Simulation summary

formula; case; method; remark; calculated mean energy of the third-lowest majority-spin in-gap impurity band relative to the VBM [eV]; calculated bottom of the third-lowest majority-spin impurity band in the gap (above the valence band edge) [eV]; calculated top of the third-lowest majority-spin impurity band in the gap (above the valence band edge) [eV]; filling of the third impurity band from the bottom of the gap, majority spin [%]; share on Sn of the third-lowest majority-spin impurity band in the gap [%]; share on Sn's neighbors of the third-lowest majority-spin impurity band in the gap [%]
GaN:Sn (P63mc, [Sn] = 2.7×10²¹ cm⁻³, 6.25% of N sites); periodic neutral impurities, r2SCAN lattice of the undoped host, spin-orbit coupling neglected; TASK on r²SCAN geometries; not checked against measurements; 2.39; 1.55; 3.07; 80; 36; 27